DFT results

Re2CuO8 (space group #12); r2SCAN+rVV10; density: 5.84 g/cm3; energy above the convex hull of competing phases: -52 meV/atom; cohesive energy per atom: 5.45 eV atom⁻¹
PbMgCa (space group #216); r2SCAN meta-GGA; density: 4.87 g/cm3; energy above the convex hull of competing phases: 81 meV/atom; cohesive energy per atom: 2.70 eV atom⁻¹
UK2O4 (space group #139); r2SCAN meta-GGA; density: 5.08 g/cm3; energy above the convex hull of competing phases: -65 meV/atom; cohesive energy per atom: 5.50 eV atom⁻¹
L12 TiIr3 (space group Pm-3m); r2SCAN meta-GGA; density: 18.16 g/cm3; cohesive energy per atom: 7.30 eV atom⁻¹; density of states at the Fermi level: 0.669 per eV per atom
Ni2CrB4 (space group #131); r2SCAN meta-GGA; density: 6.43 g/cm3; energy above the convex hull of competing phases: 12 meV/atom; cohesive energy per atom: 5.66 eV atom⁻¹; density of states at the Fermi level: 0.32 per eV per atom
LiTiOF3 (space group P21); r2SCAN meta-GGA; density: 3.29 g/cm3; energy above the convex hull of competing phases: 8 meV/atom; cohesive energy per atom: 5.41 eV atom⁻¹
VMnFe2Sb2 (space group P-4m2); r2SCAN+rVV10; density: 7.45 g/cm3; energy above the convex hull of competing phases: 142 meV/atom; cohesive energy per atom: 4.01 eV atom⁻¹; density of states at the Fermi level: 0.61 per eV per atom
CaSi2CN2 (space group #36); r2SCAN meta-GGA; density: 3.30 g/cm3; cohesive energy per atom: 5.73 eV atom⁻¹
GaRh4Co2Ge (space group #166); DFT (PBE); density: 10.37 g/cm3; energy above the convex hull of competing phases: 74 meV/atom; cohesive energy per atom: 5.17 eV atom⁻¹; density of states at the Fermi level: 0.78 per eV per atom
PdCoP (space group #129); r2SCAN meta-GGA; density: 8.75 g/cm3; energy above the convex hull of competing phases: -60 meV/atom; cohesive energy per atom: 4.62 eV atom⁻¹; density of states at the Fermi level: 0.23 per eV per atom
ordered Y2NiGe1.5Si1.5 (space group #191); r2SCAN meta-GGA; density: 5.64 g/cm3; energy above the convex hull of competing phases: 43 meV/atom; cohesive energy per atom: 5.14 eV atom⁻¹; density of states at the Fermi level: 0.36 per eV per atom
ZnGd2SeS3 (space group #7); DFT (PBE); density: 5.76 g/cm3; cohesive energy per atom: 4.54 eV atom⁻¹
Mg6SiSb2Te (space group #1); DFT (PBE); density: 3.18 g/cm3; energy above the convex hull of competing phases: 42 meV/atom; cohesive energy per atom: 2.51 eV atom⁻¹
AgPN2 (space group #122); r2SCAN meta-GGA; density: 6.28 g/cm3; energy above the convex hull of competing phases: 114 meV/atom; cohesive energy per atom: 4.13 eV atom⁻¹
AgMgLiC4 (space group #8); r2SCAN meta-GGA; density: 2.82 g/cm3; cohesive energy per atom: 4.87 eV atom⁻¹
V2SI2 (space group #70); r2SCAN meta-GGA; density: 4.76 g/cm3; energy above the convex hull of competing phases: 321 meV/atom; cohesive energy per atom: 3.69 eV atom⁻¹
Ni7O8 (space group Cmmm); r2SCAN+U; density: 6.28 g/cm3; energy above the convex hull of competing phases: 9 meV/atom
SnNi3P6 (space group #15); r2SCAN meta-GGA; density: 4.74 g/cm3; energy above the convex hull of competing phases: 72 meV/atom; cohesive energy per atom: 4.07 eV atom⁻¹; density of states at the Fermi level: 0.09 per eV per atom
VTaH2Se4 (space group #187); r2SCAN+rVV10; density: 7.01 g/cm3; energy above the convex hull of competing phases: 36 meV/atom; cohesive energy per atom: 4.31 eV atom⁻¹
Li4BiCuS4 (space group P-3m1); r2SCAN+D4; density: 4.06 g/cm3
FeNb2Si2 (space group #12); r2SCAN meta-GGA; density: 6.91 g/cm3; energy above the convex hull of competing phases: 48 meV/atom; cohesive energy per atom: 5.93 eV atom⁻¹; density of states at the Fermi level: 0.50 per eV per atom
C3N3Cl3 (space group #15); r2SCAN+rVV10; density: 2.05 g/cm3; energy above the convex hull of competing phases: 103 meV/atom; cohesive energy per atom: 4.65 eV atom⁻¹
EuSiF6 (space group #148); DFT (PBE); density: 3.59 g/cm3; energy above the convex hull of competing phases: -44 meV/atom; cohesive energy per atom: 5.10 eV atom⁻¹
Ir2NdB2 (space group #70); DFT (PBE); density: 12.04 g/cm3; energy above the convex hull of competing phases: -96 meV/atom; density of states at the Fermi level: 0.44 per eV per atom